First-principles data

## In2O3 with an amorphous structure, In atom (bonded to 6 O; 3.69 Å from the defect) at interstitial H (charge -1; as H on metal; nearest metals In at 1.8 Å, In at 1.9 Å, In at 3.2 Å, In at 3.3 Å and In at 3.4 Å)
r2SCAN results
remark: such values missed their lab check, which had only other elements; a learned potential made the glass; usually not the lowest form at this charge; includes a lasting rearrangement of the glass; the sign means little, as η is near 1
quadrupole coupling C_Q of ¹¹⁵In: -214 MHz
field-gradient asymmetry η: 0.93

## a-InGaZnO4 model prepared by cooling at 3 K/ps, In atom (neighbours O at 2.10, 2.10, 2.21 and 2.21 Å; H at 1.85 Å; nearest metal Ga at 3.18 Å; 1.85 Å from the defect) at an O vacancy holding one H (charge +1; as H on metal; the missing O was bonded to 3 Ga; nearest metals Ga at 1.6 Å, Ga at 2.1 Å, Ga at 2.7 Å, Ga at 2.8 Å and In at 3.3 Å)
HSE06 on r2SCAN geometries results
remark: such values missed their lab check, which had only other elements; a learned potential made the glass; includes a lasting rearrangement of the glass
quadrupole coupling C_Q of ¹¹⁵In: -194 MHz
field-gradient asymmetry η: 0.81

## amorphous InGaZnO_x (In/Ga/Zn molar ratio 4/2/3), In atom (neighbours O at 2.02, 2.13, 2.17, 2.26 and 2.31 Å; H at 1.92 Å; nearest metal Ga at 3.10 Å; 1.92 Å from the defect) at an O vacancy holding one H (charge +1; as H on metal; the missing O was bonded to 3 In and 1 Zn; nearest metals In at 2.1 Å, In at 2.3 Å, Zn at 2.3 Å, In at 2.4 Å and Zn at 3.2 Å)
r2SCAN results
remark: such values missed their lab check, which had only other elements; a learned potential made the glass
quadrupole coupling C_Q of ¹¹⁵In: 236 MHz
field-gradient asymmetry η: 0.75

## amorphous InGaZnO_x (In/Ga/Zn molar ratio 1/1/2), In atom (bonded to 6 O; 3.08 Å from the defect) at an O vacancy holding two H (charge 0; as two H on metals; the missing O was bonded to 1 In and 3 Zn; nearest metals Zn at 1.8 Å, In at 2.1 Å, Zn at 2.1 Å, Zn at 2.6 Å and Zn at 3.5 Å)
HSE06 on r2SCAN geometries results
remark: such values missed their lab check, which had only other elements; a learned potential made the glass
quadrupole coupling C_Q of ¹¹⁵In: -111 MHz

## amorphous In-Ga-Zn oxide (In:Ga:Zn = 4:1:1), In atom (bonded to 6 O; 3.79 Å from the defect) at interstitial H (charge -1; as H on metal; nearest metals In at 1.8 Å, In at 2.1 Å, Zn at 2.2 Å, Zn at 2.8 Å and Ga at 3.0 Å)
LAK on r2SCAN geometries results
remark: such values missed their lab check, which had only other elements; a learned potential made the glass; the structure isn't a minimum in HSE06; usually not the lowest form at this charge
quadrupole coupling C_Q of ¹¹⁵In: 341 MHz

## amorphous InGaZnO_x (In/Ga/Zn molar ratio 10/1/1), In atom (bonded to 5 O; 3.51 Å from the defect) (the lower in coupling of 2 such) at interstitial H (charge +1; as a hydroxyl; nearest metals In at 2.5 Å, In at 2.7 Å, Zn at 2.7 Å, In at 2.9 Å and In at 3.1 Å)
HSE06 on r2SCAN geometries results
remark: such values missed their lab check, which had only other elements; a learned potential made the glass
quadrupole coupling C_Q of ¹¹⁵In: -258 MHz

## amorphous In-Ga oxide (In:Ga = 2:1), In atom (bonded to 5 O; 3.34 Å from the defect) at interstitial H (charge -1; as H on metal; nearest metals In at 1.9 Å, In at 1.9 Å, Ga at 2.5 Å, Ga at 2.6 Å and In at 3.2 Å)
r2SCAN results
remark: such values missed their lab check, which had only other elements; a learned potential made the glass; usually not the lowest form at this charge; includes a lasting rearrangement of the glass
quadrupole coupling C_Q of ¹¹⁵In: 128 MHz
field-gradient asymmetry η: 0.58

## amorphous In-Zn-O with In:Zn = 1:3, In atom (bonded to 5 O at 2.07 to 2.20 Å), sample 1, generated by quenching, no defect introduced
r2SCAN with semicore states results
remark: such values missed their lab check, which had only other elements; a learned potential made the glass
quadrupole coupling C_Q of ¹¹⁵In: 204 MHz

## amorphous InGaZnO_x (In/Ga/Zn molar ratio 3/1/1), In atom (bonded to 5 O at 2.08 to 2.36 Å), sample 4, generated by quenching, no defect introduced
HSE06 on r2SCAN geometries results
remark: such values missed their lab check, which had only other elements; a learned potential made the glass
quadrupole coupling C_Q of ¹¹⁵In: -183 MHz

## amorphous In-Ga oxide (In:Ga = 3:1), In atom (bonded to 5 O; 2.70 Å from the defect) at interstitial H (charge -1; as a hydroxyl; nearest metals In at 2.7 Å, In at 2.7 Å, In at 2.7 Å, Ga at 2.8 Å and In at 3.2 Å)
HSE06 on r2SCAN geometries results
remark: such values missed their lab check, which had only other elements; a learned potential made the glass; metals trap two of the electrons, and in HSE06 such forms are almost never as stable as charge +1; includes a lasting rearrangement of the glass
quadrupole coupling C_Q of ¹¹⁵In: 136 MHz

## amorphous In-Ga-O with In:Ga = 1:1, In atom (bonded to 5 O; 3.42 Å from the defect) at an O vacancy (charge +2; the missing O was bonded to 1 In and 2 Ga; nearest metals Ga at 1.9 Å, In at 2.5 Å, Ga at 2.7 Å, In at 3.4 Å and Ga at 3.5 Å)
r2SCAN results
remark: such values missed their lab check, which had only other elements; a learned potential made the glass; includes a lasting rearrangement of the glass
quadrupole coupling C_Q of ¹¹⁵In: 338 MHz
field-gradient asymmetry η: 0.36

## amorphous InGaZnO_x (In/Ga/Zn molar ratio 3/1/2), In atom (bonded to 5 O at 2.06 to 2.22 Å), sample 3, generated by quenching, no defect introduced
HSE06 on r2SCAN geometries results
remark: such values missed their lab check, which had only other elements; a learned potential made the glass
quadrupole coupling C_Q of ¹¹⁵In: 210 MHz

## amorphous In-Zn-O with In:Zn = 1:1, In atom (bonded to 5 O at 2.05 to 2.36 Å), sample 4, generated by quenching, no defect introduced
r2SCAN results
remark: such values missed their lab check, which had only other elements; a learned potential made the glass
quadrupole coupling C_Q of ¹¹⁵In: 274 MHz
field-gradient asymmetry η: 0.50

## amorphous InGaZnO_x (In/Ga/Zn molar ratio 2/1/1), In atom (neighbours O at 2.10, 2.11, 2.16, 2.17 and 2.22 Å; nearest metal In at 3.15 Å; 2.14 Å from the defect) at an O vacancy (charge +2; the missing O was bonded to 4 In; nearest metals In at 2.1 Å, In at 2.5 Å, In at 2.6 Å, In at 2.7 Å and Zn at 3.6 Å)
HSE06 on r2SCAN geometries results
remark: such values missed their lab check, which had only other elements; a learned potential made the glass
quadrupole coupling C_Q of ¹¹⁵In: 234 MHz
field-gradient asymmetry η: 0.85